DFT results

formula; system; functional; remark; isotropic hyperfine parameter for ⁶⁹Ga [MHz]; smallest-magnitude principal component of the ⁶⁹Ga HFC tensor [MHz]; intermediate-magnitude ⁶⁹Ga A-tensor principal component [MHz]; ⁶⁹Ga hyperfine coupling Azz (largest-magnitude principal value) [MHz]
low-density a-InGaZnO4 model with ρ = 4.75 g·cm⁻³; "Ga atom (neighbours O at 1.86, 1.89, 1.92, 1.97 and 2.05 Å; nearest metal Ga at 2.75 Å; 4.2 Å from the defect) at interstitial H (charge 0; as H on metal; nearest metals Zn at 1.6 Å, Ga at 3.5 Å, Ga at 4.1 Å, Ga at 4.2 Å and In at 4.4 Å)"; LAK on r2SCAN geometries; "a learned potential made the glass; the isotropic part lacks core polarization; this form is never the stable one in HSE06"; -34.2; -32.7; -34.7; -35.2
amorphous Ga-Zn-O with Ga:Zn = 5:1; "Ga atom (neighbours O at 1.82, 1.85 and 1.86 Å; H at 1.67 Å; nearest metal Ga at 3.07 Å; 1.67 Å from the defect) at an O vacancy holding one H (charge 0; as H on metal; the missing O was bonded to 3 Ga; nearest metals Ga at 1.8 Å, Ga at 1.9 Å, Ga at 2.8 Å, Ga at 2.9 Å and Zn at 3.4 Å)"; HSE06 on r2SCAN geometries; "not checked against measurements; a learned potential made the glass; the structure isn't a minimum in HSE06; this method's Ga and In couplings were 30 to 70% too small in two measured radicals; the isotropic part lacks core polarization; this form is never the stable one in HSE06"; 360; 337; 338; 407